First-principles data

We ran optB88-vdW on rev-vdW-DF2 geometries on an ordered monolayer of the carboxylic acid C7H6O2 (R-COOH → RCOO* + ½ H2, R = phenyl) on clean niobium (110) surface (5.21 molecules per nm², 2 per cell) (remark: not checked against measurements; noisy by about 0.05 eV) and found that its work function Φ of the uncoated substrate is 4.70 eV. When the (Zr<sub>Hf</sub> + Cu<sub>i</sub>) complex in monoclinic HfO<sub>2</sub> (in its lowest form at each charge) is calculated with HSE06 hybrid DFT (remark: not checked against measurements), the hydrostatic strain-induced shift in formation energy for charge state q = -1 at ΔV/V = -1.5%, with E<sub>F</sub> at the valence band maximum is 234 meV, the hydrostatic strain-induced shift in formation energy for charge state q = -1 at ΔV/V = +1.5%, with E<sub>F</sub> at the valence band maximum is -207 meV, the formation enthalpy change of the defect in charge state -1 with -2% equibiaxial strain in the (001) plane, Fermi energy at the valence-band edge is 505 meV, the formation enthalpy change of the defect in charge state -1 with +2% equibiaxial strain in the (001) plane, Fermi energy at the valence-band edge is -403 meV, the ΔE<sub>f</sub> (q = -1, E<sub>F</sub> = E<sub>VBM</sub>) at -1% strain under uniaxial stress along [100] is 140 meV and the ΔE<sub>f</sub> (q = -1, E<sub>F</sub> = E<sub>VBM</sub>) at +1% strain under uniaxial stress along [100] is -136 meV. When the (Ge<sub>Si</sub> + In<sub>Si</sub>) complex in diamond cubic Si [Fd-3m] (net spin 1 μB at charge 0 and 0 μB at charge -1) is calculated with DD-r2SCAN + one-dimensional multiphonon theory with HSE06 coupling (remark: from an extrapolated curve; near or past the s-wave limit, so it only shows fast capture; such values missed their lab check badly, and real capture can be far faster), the hole trapping cross-section at 300 K, direct multiphonon mechanism, trap charge -1 before capture is 3.7e-14 cm². We ran PBEsol ΔSCF on r2SCAN+rVV10 geometries on an In atom (bonded to 3 Br, and to O of the surface) of intact adsorbed InBr3 on hydroxylated α-cristobalite SiO<sub>2</sub>(101) (single silanols, 4.9 OH/nm²) (coverage 0.61 per nm²) (remark: its lab check passed, but had no case like this; its calibration, in a metal, may not carry over) and found that its binding energy E<sub>b</sub> of the indium 3d5/2 level with respect to the vacuum level of the surface without adsorbates (calibrated to one measured line) is 451.50 eV. When the (B<sub>Al</sub> + N<sub>i</sub>) complex in w-AlN (charge +2, Cs symmetry, local vibrational mode: the 2nd highest of 5) is calculated with HSE06 at r2SCAN's lattice, the harmonic wavenumber is 1163 cm-1. When CH<sub>3</sub>C(CH<sub>2</sub>)O* → CH<sub>2</sub>C(CH<sub>2</sub>)O* + H* on Pt(111) is calculated with harmonic transition-state theory on r2SCAN+rVV10//rev-vdW-DF2 (remark: the same calculation in rev-vdW-DF2 missed its lab check on barriers), the log10 k<sub>f</sub>(200 °C) in s⁻¹ is 7.0, the log10 k<sub>f</sub>(300 °C) in s⁻¹ is 7.9, the log10 k<sub>f</sub>(400 °C) in s⁻¹ is 8.5 and the log10 of the site-normalized backward rate constant in s⁻¹ at unit coverages, 300 °C is 3.9. When the Mn<sub>i</sub> defect in α-Ge (at the measured lattice, charge +2, spin 5/2, about Td symmetry, nucleus: Ge with 4 Ge at 2.44 to 2.45 Å, 5.02 Å from the atom with the most spin, mean of 4 alike) is calculated with r2SCAN on HSE06 geometries (remark: the isotropic part lacks core polarization), the isotropic component of the germanium-73 hyperfine tensor is -1.37 MHz and the ⁷³Ge anisotropic hf coupling A<sub>aniso</sub> (A∥ = A<sub>iso</sub> + 2A_aniso) is -0.28 MHz. When migration of the Mn<sub>N</sub>–V<sub>N</sub> pair in TiTaN<sub>2</sub> [I4<sub>1</sub>/amd] (an ordered alloy) is calculated with RPBE on r2SCAN geometries (remark: the same calculation in r2SCAN missed its lab check; a lower path may be missing; diffusion in real samples may be far faster), the diffusion activation energy at the equilibrium vacancy concentration, N<sub>2</sub> reference is 2.98 eV. When the Mn_Ru-C_i pair in Ru [P6<sub>3</sub>/mmc] (96-site supercell, 3.34 Å apart, sharing 3 host neighbours, C beside 6 Ru) is calculated with r2SCAN meta-GGA (remark: the functionals find different magnetic states), the local magnetic moment on Mn is 3.27 μ_B and the local magnetic moment on C is 0.00 μ_B. We ran PW6B95-D3(BJ)//ωB97X-D3(BJ) on the gas-phase formation of TaH<sub>3</sub>Cl<sub>2</sub> and SiH<sub>3</sub>CH<sub>3</sub> from TaH<sub>2</sub>(CH<sub>3</sub>)Cl<sub>2</sub> and SiH<sub>4</sub> via ligand exchange (remark: not checked against measurements) and found that its enthalpy change of the reaction at 298 K is 2.5 kJ/mol. When a C atom (in a molecule with no bond to the surface; bonded to N and 3 C; one of 2 alike) of intact adsorbed SiH2(NHtBu)2 on (0001)-oriented β-Si<sub>3</sub>N<sub>4</sub> with surface concentrations of 6.0 × 10¹⁴ NH<sub>2</sub>/cm² and 6.0 × 10¹⁴ NH/cm² (coverage 0.67 per nm²) is calculated with r2SCAN on r2SCAN+rVV10 geometries, the ground-state q<sub>Bader</sub>(C) is 0.46 e, the atoms-in-molecules (AIM) charge on C with the core vacancy present and its charge counted is -0.67 e and the adsorbate's uptake of Bader electrons in response to core ionisation (overstates the charge transfer) is 0.06. We ran r2SCAN meta-GGA on an In atom (bonded to 6 O at 2.06 to 2.42 Å) in a-In-Ga-O (cation ratio In:Ga = 1:1) (defect-free, quenched sample 5) (remark: such values missed their lab check, which had only other elements; a learned potential made the glass) and found that its ¹¹⁵In NMR quadrupolar coupling parameter C_Q is -96 MHz and its electric field gradient asymmetry parameter is 0.83. When the Pd<sub>i</sub> defect in alpha-Sb<sub>2</sub>Te<sub>3</sub> is calculated with HSE06 hybrid DFT (remark: a lower state may be missing; a further charge may be stable; this method missed its lab check), the stable dopant charge state q (the only one) is 0.00 e. We ran B3LYP-D4/C-PCM on the intermediate in aqueous HCl cleavage of the Nb-N bond of NbO(OH)2-NHNbO(OH)2, a cluster model of an oxidised Nb nitride surface (3 further explicit waters, etchant at 1 mol/L, its parts already together, a path on which the metal first binds the new group; at this point: with the bond whole and a new group other than water on the metal) and found that its angle θ between the newly formed bond and the bond to the leaving group (LG) is 168 °. When Mn on the Co site at the Σ3 (112)[1-10] symmetric tilt GB in CaF₂-type CoSi<sub>2</sub> (2.89 solute atoms per nm²) is calculated with GGA-PBEsol (remark: the solute changed the boundary's structure), the local magnetic moment on the Mn solute is 1.88 μ_B. When CH<sub>3</sub>CCH on the Al-terminated (100) surface of NiAl is calculated with r2SCAN+rVV10//rev-vdW-DF2 (remark: the same calculation in rev-vdW-DF2 missed its lab check on binding energies), the harmonic Gibbs free energy of adsorption at 10 Pa and 200 °C is -1.65 eV, the harmonic Gibbs free energy of adsorption at 10 Pa and 300 °C is -1.38 eV and the harmonic Gibbs free energy of adsorption at 10 Pa and 400 °C is -1.11 eV. When a Zn atom (bonded to 5 O; 3.95 Å from the defect) at interstitial H (charge +1; as a hydroxyl; nearest metals Zn at 2.2 Å, Ga at 2.5 Å, Zn at 2.5 Å, Zn at 2.9 Å and Ga at 3.0 Å) in a-Ga-Zn-O (cation ratio Ga:Zn = 1:2) is calculated with r2SCAN meta-GGA (remark: such values missed their lab check; a learned potential made the glass), the ⁶⁷Zn quadrupole coupling constant (C_Q) is -18.5 MHz and the electric field gradient asymmetry parameter is 0.80. When Ti on In's site next to a vacancy of In in bixbyite In2O3 [Ia-3] (on the In site with 6 O neighbours at a mean 2.18 Å and the In site with 6 O neighbours at a mean 2.19 Å, net spin 1 μB at charge -1 and 0 μB at charge -2, in a metastable form at charge -1) is calculated with HISS (remark: one charge is never the lowest (negative U); this method missed its lab check), the (−2/−1) defect level above the top of the valence band is 1.99 eV and the (−2/−1) defect level below the bottom of the conduction band is 1.55 eV. When the displacement of 2 H<sub>2</sub>O from aqueous [Ce(H<sub>2</sub>O)<sub>8</sub>]³⁺ by one C<sub>7</sub>H<sub>3</sub>NO<sub>4</sub>²⁻ ion to form [Ce(C<sub>7</sub>H<sub>3</sub>NO<sub>4</sub>)(H<sub>2</sub>O)<sub>6</sub>]⁺ (ligand, in any protonation state: dipicolinate) is calculated with r2SCAN-D4/SMD//B3LYP-D4 with 12 explicit outer waters (remark: the same calculation in ωB97M-V/SMD missed its lab check; the method's mean absolute error on like measurements is 2.9 log units; a structure keeps a stray imaginary mode; Ce's f orbital was held fixed, which can move it by several kJ/mol), the log10 K<sub>assoc</sub> at T = 25 °C is 14.9. We ran PBEsol (partly with r2SCAN force constants) + T-matrix and Boltzmann transport on Ge on Zn's site in ZnTe [F-43m] (neutral, 1e20 defects/cm³) (remark: the same calculation in r2SCAN missed its lab check; from a small supercell, whose images affect the defect strongly) and found that its average inverse relaxation time for phonon-defect scattering at 0.5 THz (mass term only) is 0.00034 ns⁻¹, its average inverse relaxation time for phonon-defect scattering at 1 THz (mass term only) is 0.011 ns⁻¹, its average inverse relaxation time for phonon-defect scattering at 1.5 THz (mass term only) is 0.21 ns⁻¹ and its average inverse relaxation time for phonon-defect scattering at 2 THz (mass term only) is 0.23 ns⁻¹. When Mo migration by the interstitial mechanism in Ti3SiC2 [P63/mmc] is calculated with PBEsol on r2SCAN geometries (remark: not checked against measurements), the migration barrier within the (001) plane is 0.61 eV and the highest saddle-point energy along the Mo diffusion path relative to bulk Mo is 2.88 eV. We ran r2SCAN meta-GGA on a Ga atom (bonded to 5 O; 3.98 Å from the defect) at an O vacancy holding one H (charge +1; as H on metal; the missing O was bonded to 2 In, 1 Ga and 1 Zn; nearest metals Ga at 1.8 Å, Zn at 2.1 Å, In at 2.2 Å, In at 2.5 Å and In at 3.4 Å) in amorphous In-Ga-Zn oxide (In:Ga:Zn = 3:2:1) (remark: not checked against measurements; a learned potential made the glass; without the cell's charged background, about 0.2 eV higher per unit of positive charge; with the core hole its sign may differ) and found that its Ga 1s binding energy shift in the initial-state approximation, relative to the Ga mean in the pristine film is -0.10 eV and its change in the atom's initial-state Ga 1s binding energy on introducing the defect is 0.01 eV. When the (Mg<sub>Al</sub> + Zn<sub>Al</sub>) complex in corundum (Al<sub>2</sub>O<sub>3</sub>) (charge +1, spin 3/2, about C1 symmetry, nucleus: Al with 6 O at 1.83 to 1.99 Å, 6.6 Å from the atom with the most spin) is calculated with r2SCAN on HSE06 geometries, the ²⁷Al nuclear quadrupole coupling constant (NQCC) is -2.45 MHz and the ∫(ρ↑ − ρ↓) dV over the atom's Voronoi cell is -0.006 electrons. When an ordered monolayer of the thiol C8H18S (R-SH → RS* + ½ H2, R = octyl) on clean nickel (111) surface (5.5 molecules per nm², 2 per cell) is calculated with r2SCAN+rVV10 on rev-vdW-DF2 geometries (remark: not checked against measurements; uncertain by about 0.2 μB), the FM slab spin moment difference, coated minus uncoated is -0.3 μB per molecule. We ran PBE0-D3(BJ)/SMD//B3LYP-D4 on Sn silicate Sn-O scission by HF with H<sub>3</sub>O⁺ (aqueous, cluster model Sn(OH)<sub>3</sub>-OSi(OH)<sub>3</sub>) (3 further explicit waters, etchant at 1 mol/L, its parts already together, a path on which the metal first binds the new group) (remark: this method missed its lab check; the metal has fewer neighbors than in many solids, so may react far more easily than its film; the metal may hold too few waters; ωB97M-V's barriers on metals are below measured ones; forms with a further bridge, which can be much lower, were left out) and found that its Gibbs free energy of activation ΔG‡ at 25 °C for the greatest climb from the reactants or any previously reached minimum is 69.1 kJ/mol and its log10 of the per-bond transition state theory rate in s⁻¹ at 25 °C with 1 M preformed etchant complex is 0.7. We ran optB88-vdW//rev-vdW-DF2 on AlH(CH<sub>3</sub>)I adsorbed on Al/Cu-terminated η2-CuAl(001) (axes b < c < a) (remark: the same calculation in rev-vdW-DF2 missed its lab check on binding energies) and found that its harmonic Gibbs free energy of adsorption at 10 Pa and 200 °C is -0.86 eV, its harmonic Gibbs free energy of adsorption at 10 Pa and 300 °C is -0.59 eV and its harmonic Gibbs free energy of adsorption at 10 Pa and 400 °C is -0.31 eV. When *Ti(CH<sub>3</sub>)Cl<sub>3</sub> + *H → *TiCl<sub>3</sub> + *CH<sub>4</sub> on C54-TiSi<sub>2</sub>(111), Si-terminated, with 17.6 H/nm² preadsorbed (1.36 nm² cell) is calculated with r2SCAN+rVV10//rev-vdW-DF2 (remark: the same calculation in rev-vdW-DF2 missed its lab check on clean surfaces' barriers; the surface itself rearranges; the layer rearranges into a higher form than its reference, and a lower one may exist; it may split as it lands; the layer has a lower arrangement that the search missed; the barrier may be far too high, as the path may not begin at the reactant's lowest pose; the search may have missed a lower arrangement of the layer; may include a further rebuilding of the surface), the activation energy relative to the separately adsorbed reactants is 1.41 eV. When the reaction chd* → cyclo[CH2CHCHCHCHCH]* + H* on Rh(111) precovered with 1.9 (EtCp) per nm² (1.57 nm² cell, chd: 1,3-cyclohexadiene) is calculated with rev-vdW-DF2 (remark: this method missed its lab check on clean surfaces' barriers), the barrier height from the adsorbed reactant to the transition state is 0.35 eV. When Sc on Mg's site next to Ti on Mg's site in MgO [Fm-3m] (charge 0, spin 3/2, about C2v symmetry, nucleus: O with 5 Mg at 2.03 to 2.11 Å and 1 Ti at 2.21 Å, 2.21 Å from the atom with the most spin, mean of 2 alike) is calculated with DD-PBE0 on HSE06 geometries, the a<sub>iso</sub>(¹⁷O) is 0.26 MHz, the ¹⁷O dipolar hyperfine coupling T (A∥ = a<sub>iso</sub> + 2T) is 1.16 MHz, the C<sub>Q</sub>(¹⁷O) is -0.23 MHz and the ∫(ρ↑ − ρ↓) dV over the atom's Voronoi cell is 0.061 electrons. We ran DD-PBE0 on HSE06 geometries on Al on Y's site next to N on O's site in cubic Y2O3 [Ia-3] (charge 0, spin 1/2, on the Y site with 6 O at a mean 2.28 Å, about C1 symmetry, nucleus: O with 1 Al at 1.85 Å and 3 Y at 2.33 to 2.41 Å, 2.9 Å from the atom with the most spin) and found that its a<sub>iso</sub>(¹⁷O) is -5.59 MHz, its ¹⁷O dipolar hyperfine coupling T (A∥ = a<sub>iso</sub> + 2T) is -3.24 MHz, its C<sub>Q</sub>(¹⁷O) is -1.62 MHz and its ∫(ρ↑ − ρ↓) dV over the atom's Voronoi cell is 0.018 electrons. We ran DD-RSH-CAM on the Ir<sub>La</sub> defect in hexagonal La<sub>2</sub>O<sub>3</sub> (remark: this charge state isn't settled) and found that its nearest-neighbour distance d<sub>NN</sub> of Ir (neighbour: O), charge +2 is 1.90 Å, its iridium displacement from the lattice site in the +2 charge state is 0.27 Å, its nearest-neighbour distance d<sub>NN</sub> of Ir (neighbour: O), charge +1 is 1.87 Å, its iridium displacement from the lattice site in the +1 charge state is 1.00 Å, its nearest-neighbour distance d<sub>NN</sub> of Ir (neighbour: O), charge 0 is 1.88 Å and its iridium displacement from the lattice site in the 0 charge state is 1.09 Å. We ran DFT-LDA on zinc blende GaN co-doped with 4.17% Li and 8.33% Ti on the cation sites (stress-free, one quasi-random Ga42Ti4Li2N48 cell) (remark: not checked against measurements) and found that its energy above the wurtzite phase is 39.6 meV per formula unit.